DFT results

otherwise clean AlAs(001)-c(4×4)β, reaction C2H5* → C2H5(g) (desorption of a radical) at a surface As atom, a neighbouring As bears nothing, the dimer is the middle one of its block, 1.28 nm² cell by rev-vdW-DF2//r²SCAN+rVV10 (remark: not checked against measurements) → desorption energy 1.36 eV
diamond(001)-2x1, H-covered except at the site, reaction NH2* → NH2(g) (desorption of a radical) at a surface C atom, neighbouring C site occupied by H, cell area 1.01 nm² by HSE06-D3(BJ)//r²SCAN+rVV10 (remark: not checked against measurements) → desorption energy 4.08 eV
otherwise clean GaAs(110), reaction Al(CH3)2* → AlCH3* + CH3(g) (desorption of a radical) at a surface As atom, 1.35 nm² cell by HSE06-D3(BJ)//r²SCAN+rVV10 (remark: not checked against measurements) → desorption energy 3.13 eV